Ni3MnO4 (P2/m) by PBEsol => shortest O–neighbor distance in the first coordination shell 2.073 Å, longest center-to-vertex distance in the O coordination polyhedron 2.106 Å
lithium hafnate (C2/m) by LDA => shortest O–neighbor distance in the first coordination shell 1.886 Å, longest center-to-vertex distance in the O coordination polyhedron 2.146 Å
TaNO (C2/m) by r2SCAN => shortest O–neighbor distance in the first coordination shell 1.914 Å, longest center-to-vertex distance in the O coordination polyhedron 1.978 Å
ordered Mg0.375Zn0.625O (Pm) by PBE => shortest O–neighbor distance in the first coordination shell 1.981 Å, longest center-to-vertex distance in the O coordination polyhedron 2.022 Å
ordered Ba0.5Sr0.5O10 (P422) by PBE+D3(BJ) (remark: doubtful) => shortest O–neighbor distance in the first coordination shell 1.232 Å
ordered Hf0.5Ti0.5O2 (P2_1) by r2SCAN => shortest O–neighbor distance in the first coordination shell 1.884 Å, longest center-to-vertex distance in the O coordination polyhedron 2.210 Å
NbVO5 (Cm), +1.5% biaxial strain in the (001) plane by PBEsol (remark: doubtful) => shortest O–neighbor distance in the first coordination shell 1.596 Å
YLuSi2O7 (C2) by PBEsol => shortest O–neighbor distance in the first coordination shell 1.633 Å, longest center-to-vertex distance in the O coordination polyhedron 1.642 Å
HfZr2O6 (C2) by PBE => shortest O–neighbor distance in the first coordination shell 1.960 Å, longest center-to-vertex distance in the O coordination polyhedron 1.964 Å
LaLuO3 (P3m1), +6.75% shear strain between [0001] and [1-100] by PBE (remark: doubtful) => shortest O–neighbor distance in the first coordination shell 2.137 Å
ice VIII (water) (I4_1/amd), (001)-plane biaxial strain: +0.5% by PBE+D3(BJ) (remark: doubtful) => shortest O–neighbor distance in the first coordination shell 0.991 Å, longest center-to-vertex distance in the O coordination polyhedron 0.991 Å
InScSi2O7 (C2) by PBEsol => shortest O–neighbor distance in the first coordination shell 1.621 Å, longest center-to-vertex distance in the O coordination polyhedron 1.647 Å
ZrTi3O8 (Cm) by PBE => shortest O–neighbor distance in the first coordination shell 1.770 Å, longest center-to-vertex distance in the O coordination polyhedron 2.202 Å
AgNO2 (Imm2) by r2SCAN+D3(BJ) (remark: doubtful) => shortest O–neighbor distance in the first coordination shell 1.251 Å, longest center-to-vertex distance in the O coordination polyhedron 1.251 Å
InGaScAlO6 (Cm) by PBEsol => shortest O–neighbor distance in the first coordination shell 1.779 Å, longest center-to-vertex distance in the O coordination polyhedron 2.073 Å
InCu2ScO4 (P2/m) by PBEsol => shortest O–neighbor distance in the first coordination shell 1.817 Å, longest center-to-vertex distance in the O coordination polyhedron 1.824 Å
tantalum pentoxide (C2/m) by PBE => shortest O–neighbor distance in the first coordination shell 1.866 Å, longest center-to-vertex distance in the O coordination polyhedron 2.090 Å
TaLa2AsO8 (Cm) by PBEsol => shortest O–neighbor distance in the first coordination shell 1.787 Å, longest center-to-vertex distance in the O coordination polyhedron 1.980 Å
NiFeO2 (C2/m) by PBEsol => shortest O–neighbor distance in the first coordination shell 2.052 Å, longest center-to-vertex distance in the O coordination polyhedron 2.113 Å
Cr2CuAgO4 (C2/m) by PBEsol => shortest O–neighbor distance in the first coordination shell 1.889 Å, longest center-to-vertex distance in the O coordination polyhedron 2.032 Å
ordered Mg0.125Zn0.875O (Pm) by PBE => shortest O–neighbor distance in the first coordination shell 1.980 Å, longest center-to-vertex distance in the O coordination polyhedron 2.017 Å
silica (C2/c) by PBEsol => shortest O–neighbor distance in the first coordination shell 1.610 Å, longest center-to-vertex distance in the O coordination polyhedron 1.622 Å
VTaO5 (P2/m) by PBEsol => shortest O–neighbor distance in the first coordination shell 1.660 Å, longest center-to-vertex distance in the O coordination polyhedron 2.099 Å
zinc metagermanate (C2/c) by PBE => shortest O–neighbor distance in the first coordination shell 1.771 Å, longest center-to-vertex distance in the O coordination polyhedron 2.136 Å